Computed values

Task: estimate the HSE06 result for PtAu2 in C2/m (+2.4% uniaxial strain along [100], other dimensions held).
Answer: density of states within about 0.2 eV of the Fermi level 0.348 states/eV per atom, energy relative to the unstrained cell 6.083 meV/atom and uniaxial stress, positive in tension 4.718 GPa